Calculations on AlInCdO4 (space group R3m) (+2% uniaxial strain along [0001]) with revPBE+D3(BJ) yield a computed minimum direct band gap of 1.051 eV. With r²SCAN, we obtain for SiO2 (space group Ima2) (+1.5% biaxial strain in the (001) plane) an effective mass of electrons of 0.60 m₀. In experiments on SiO2 (amorphous), the electron mass is 0.5 m_e (film, tunnelling effective mass, thermally grown thin oxide, Fowler-Nordheim tunnelling). With vdW-DF-cx, we obtain for TiMgO3 (space group R3m) an effective mass of electrons of 0.45 m₀. Calculations on RuV (space group Pm-3m) (on the lattice of VFe) with LDA yield a density of states within about 0.2 eV of the Fermi energy of 1.184 states/eV per atom and an average v_F of 4.037 10⁵ m/s. Calculations on NiAs-type MgTe (space group P6_3/mmc) (-1% biaxial strain in the (10-10) plane) with GW (G0W0@PBE) yield a computed band-gap energy of 1.53 eV. Experimentally, unstrained MgTe (phase not stated) has a band gap of 3.5 eV (approximate). With HSEsol, we obtain for TiZrBa2O6 (space group P4/mmm) (-1% uniaxial strain along [110]) a computed minimum direct band gap of 3.801 eV. With GGA-PBE, we obtain for B2 AlRh (space group Pm-3m) a density of 7.978 g cm⁻³, a ⟨d_NN⟩ of 2.599 Å, a unit cell dimension a of 3.001 Å and a closest interatomic contact involving rhodium of 2.599 Å. Measurements on it find a density of 8.1 g/cm³ (X-ray) and a = 2.98 Å (CsCl type). With GGA-PBE, we obtain for WSeTe (space group P-6m2) a computed minimum direct band gap of 0.707 eV. With MACE-MPA-0 (machine-learned potential), we obtain for VWO5 (space group Pmn21) an arithmetic mean of the Voigt and Reuss shear moduli of 54.27 GPa, a modulus of elasticity (Hill average) of 143.2 GPa, a Poisson's ratio (Hill) of 0.320, a polycrystalline P-wave velocity of 6.088 km/s, a transverse wave speed c_T in a polycrystalline solid of 3.135 km/s and an elastic-constant Debye temperature T_D of 438.7 K. Calculations on W3MoS4Se4 (space group P3m1) (-1% biaxial strain in the (0001) plane) with GFN1-xTB (tight binding) yield a volume of 17.7 Å³/atom. Calculations on Nb3HfN4 (space group P-6m2) (-0.75% biaxial strain in the (10-10) plane) with GGA-PBEsol yield a volume of 10.5 Å³/atom. With r²SCAN, we obtain for 21R-SiC a density of states within about 0.4 eV of the Fermi energy of 0.167 states/eV per atom. With GGA-PBEsol, we obtain for B2 MnNi (space group Pm-3m) a net magnetic moment μ of 2.14 μB per atom. Calculations on Al3SbAs2 (space group P3m1) with GW (G0W0@LDA) yield a computed band-gap energy of 0.99 eV. Calculations on PtTe2 (space group P-3m1) (+2% uniaxial strain along [0001]) with rev-vdW-DF2 yield a lowest zone-centre optic mode frequency (negative when imaginary) of 102.3 cm-1. Calculations on hexagonal Ni2Si with LDA (remark: doubtful: it includes the strain energy of another functional's geometry) yield a formation energy per atom of -0.56 eV/atom. In the lab, Ni2Si (anti-PbCl2 type, low-temperature form, Pnma) shows a formation enthalpy of -132 kJ/mol (298 K). With GGA-PBE, we obtain for Fe2LaP2 (space group I4/mmm) a volume of 16.0 Å³/atom. With GFN1-xTB (tight binding), we obtain for Ge4SnC3 (space group P3m1) (+1.5% biaxial strain in the (0001) plane, other dimensions held) a computed band-gap energy of 0.00 eV. With PET-OMat-S (machine-learned potential), we obtain for ZnMnO3 (space group R32) (+3% biaxial strain in the (0001) plane) a volume of 10.6 Å³/atom. With optB86b-vdW, we obtain for In3Ga (space group Cmmm) a density of states within about 0.2 eV of the Fermi energy of 0.448 states/eV per atom. Calculations on Sn4SiGe3N8 (space group P1) with MACE-MPA-0 (machine-learned potential) yield a volume of 16.5 Å³/atom. Calculations on NiPdSi4 (space group R-3m) (at 2.5 GPa) with GGA-PBEsol yield a unit cell dimension a of 3.917 Å, a c of 19.31 Å, a density of 5.388 g cm⁻³, a ⟨d_NN⟩ of 2.352 Å and a ⟨d⟩ from the Pd site to its 8 NNs of 2.452 Å. With PBE+U, we obtain for IrRuEu2Ge2 (space group Pmc2_1) a net magnetic moment μ of 2.38 μB per atom. With optB88-vdW, we obtain for Ga4TeSe2S (space group R3m) (+1.5% biaxial strain in the (0001) plane) a computed band-gap energy of 0.30 eV. With LDA, we obtain for CdPbI4 (space group R-3m) a lowest zone-centre optic mode frequency (negative when imaginary) of 16.09 cm-1. With r²SCAN, we obtain for ordered Si0.5Ge0.5 (space group Ama2) (+0.8% uniaxial strain along [100]) a computed minimum direct band gap of 0.666 eV. With GFN1-xTB (tight binding), we obtain for Si3Ge2Sn (space group P3m1) (+1.5% uniaxial strain along [1-100]) an energy difference ΔE with respect to the unstrained lattice of 1.257 meV atom⁻¹ and a uniaxial normal stress (compression negative) of 1.194 GPa. With vdW-DF-cx, we obtain for TiZr2Pb3O9 (space group Amm2) a computed minimum direct band gap of 2.857 eV. With GGA-PBEsol, we obtain for BePbSSe (space group P3m1) a computed band-gap energy of 0.38 eV. With HSE06@PBE, we obtain for NbCsO3 (space group R3m) a computed minimum direct band gap of 5.579 eV. With GFN1-xTB (tight binding), we obtain for Mo3ZrS8 (space group P-6m2) (remark: doubtful: it relaxed to a cell whose proportions differ from the given one's by over 8%) a single-crystal elastic constant C33 of 79.29 GPa, a single-crystal elastic constant C44 of 5.92 GPa and a Poisson's ratio (Hill) of 0.327. Calculations on Ba3O2S (space group I4/mmm) with LDA yield a volume of 24.5 Å³/atom.